* TmIn3(100) deposited on Ru(0001): r2SCAN+rVV10 interface separation energy 3.51 J m⁻², closest atomic contact across the interface 2.68 Å, junction contact potential -1.52 eV
* Ir2Si(001) deposited on CsN3(100): r2SCAN+rVV10 (remark: this method failed a lab check: work of separation) interface separation energy 0.683 J m⁻²
* TmIn3(111) deposited on HfSe2(0001): r2SCAN+rVV10 (remark: this method failed a lab check: work of separation) interface separation energy 0.508 J m⁻²
* OsSb2(110) deposited on Ge(110): r2SCAN+rVV10 interface separation energy 1.56 J m⁻², closest atomic contact across the interface 2.59 Å, interface dipole potential -0.327 eV